compound	space group	method	remark	heat of formation [eV/atom]
Bi3AlO6	R3	PBE+D3(BJ)	doubtful: it includes the strain energy of another functional's geometry	-1.60